{"compound": "B₆P₄SbAs", "space_group": "C222, No. 21", "method": "GFN1-xTB (tight binding)", "hole conductivity effective mass (directional harmonic mean) [m_e]": 0.222, "Hill-averaged shear modulus G_H [GPa]": 121.7, "isotropic Young's modulus in the Voigt–Reuss–Hill (VRH) scheme [GPa]": 288.5, "highest Gamma-point phonon wavenumber of the calculated cell [1/cm]": 760.8, "polycrystalline Poisson's ratio ν (Hill average)": 0.185, "theoretical Vickers hardness (H_v, empirical model) [GPa]": 18.38}
{"compound": "MgCd₂ZnTe₂S₂", "space_group": "P1, No. 1", "method": "GLLB-SC", "hole conductivity effective mass (directional harmonic mean) [m_e]": 0.386}
{"compound": "Si2GeN4", "space_group": "P1", "method": "PBE", "hole conductivity effective mass (directional harmonic mean) [m_e]": 1.477}
{"compound": "Pb₂SnSiO₆", "space_group": "R3̄, No. 148", "method": "PW91", "hole conductivity effective mass (directional harmonic mean) [m_e]": 0.725}
{"compound": "Cd₈Zn₄Se₃S₅Te₄", "space_group": "P1, No. 1", "method": "PBEsol", "hole conductivity effective mass (directional harmonic mean) [m_e]": 0.240, "ΔE_mix vs. Cm Cd₂ZnSe₂Te and Cm Cd₂ZnS₂Te [meV/atom]": -0.430}
{"compound": "Ca2ZrHfO6", "space_group": "R3m", "method": "PBE", "hole conductivity effective mass (directional harmonic mean) [m_e]": 1.530}
{"compound": "Li₂VAlO₄", "space_group": "Pmmn, No. 59", "method": "r2SCAN+D3(BJ)-ATM", "remark": "doubtful", "hole conductivity effective mass (directional harmonic mean) [m_e]": 2.642}
{"compound": "Sn₃O₄", "space_group": "P4₂/mbc, No. 135", "method": "r2SCAN", "hole conductivity effective mass (directional harmonic mean) [m_e]": 1.134, "highest Gamma-point phonon wavenumber of the calculated cell [1/cm]": 621.7}
{"compound": "ScPb₂NbO₆", "space_group": "Amm2, No. 38", "method": "r2SCAN", "hole conductivity effective mass (directional harmonic mean) [m_e]": 0.622}
{"compound": "Li₂TaNbN₄", "space_group": "C2/m, No. 12", "method": "WC", "remark": "doubtful", "hole conductivity effective mass (directional harmonic mean) [m_e]": 0.777}
{"compound": "In₂GaAlO₆", "space_group": "Cm, No. 8", "method": "PBEsol", "remark": "doubtful", "hole conductivity effective mass (directional harmonic mean) [m_e]": 0.768}
{"compound": "BAs", "space_group": "P3m1, No. 156", "system": "sheet, 1L", "method": "rev-vdW-DF2", "remark": "doubtful", "hole conductivity effective mass (directional harmonic mean) [m_e]": 0.157}
{"compound": "Ge2SnN4", "space_group": "Pm", "method": "PBEsol", "remark": "doubtful", "hole conductivity effective mass (directional harmonic mean) [m_e]": 3.179}
{"compound": "AlIn7O12", "space_group": "P1", "method": "PBEsol", "remark": "doubtful", "hole conductivity effective mass (directional harmonic mean) [m_e]": 2.535}
{"compound": "Na₃LiH₄", "space_group": "Pm3̄m, No. 221", "method": "vdW-DF-cx", "hole conductivity effective mass (directional harmonic mean) [m_e]": 1.051, "Hill-averaged shear modulus G_H [GPa]": 22.12, "isotropic Young's modulus in the Voigt–Reuss–Hill (VRH) scheme [GPa]": 50.22, "highest Gamma-point phonon wavenumber of the calculated cell [1/cm]": 913.2}
{"compound": "LiBiHfTiO₆", "space_group": "R3, No. 146", "method": "LAK", "hole conductivity effective mass (directional harmonic mean) [m_e]": 2.411}
{"compound": "PtPdSe₂S₂", "system": "sheet", "method": "PBE", "hole conductivity effective mass (directional harmonic mean) [m_e]": 0.887}
{"compound": "Ba₆SnSiO₁₀", "space_group": "I4̄2m, No. 121", "method": "PBEsol", "remark": "doubtful", "hole conductivity effective mass (directional harmonic mean) [m_e]": 1.149}
{"compound": "Sc₄In₂Al₃GaN₁₀", "space_group": "Cm, No. 8", "method": "PBEsol", "hole conductivity effective mass (directional harmonic mean) [m_e]": 0.633, "ΔE_mix vs. R3̄m Sc₂InAl₂N₅ and R3̄m Sc₂InGa₂N₅ [meV/atom]": 2.180}
{"compound": "ScAlO₃", "space_group": "R3c, No. 161", "method": "PW91", "hole conductivity effective mass (directional harmonic mean) [m_e]": 1.106}
{"compound": "Cs4Li2InGaCl12", "space_group": "I4/mmm", "method": "PBE", "hole conductivity effective mass (directional harmonic mean) [m_e]": 1.672}
{"compound": "RbCdCl₃", "space_group": "Pm3̄m, No. 221", "method": "RPBE", "remark": "doubtful", "hole conductivity effective mass (directional harmonic mean) [m_e]": 0.655}
{"compound": "Sc₂S₂Se", "space_group": "I4̄m2, No. 119", "method": "r2SCAN", "hole conductivity effective mass (directional harmonic mean) [m_e]": 1.272}
{"compound": "rhombohedral ZnIn₂S₄", "method": "PBE+D3(BJ)", "hole conductivity effective mass (directional harmonic mean) [m_e]": 0.284}